| compound | symmetry | case | functional | ΔE_ads of O* (DFT, BEEF-vdW) [eV] | ΔE_ads of N* (DFT, BEEF-vdW) [eV] | ΔE_N* − ΔE_O* from BEEF-vdW [eV] |
|---|---|---|---|---|---|---|
| orthorhombic manganese gallium boride (MnGaB) | Cmmm, no. 65 | (010) facet | BEEF-vdW, on RPBE's structures | 0.39 | 0.77 | 0.38 |